CoCp(CO)2 adsorbed on bare InP(110), coverage 0.68 per nm², intact by r2SCAN+rVV10 -> shortest adsorbate–surface Co–In distance 2.92 Å, largest Co-C bond length change, adsorbed minus free molecule 0.023 Å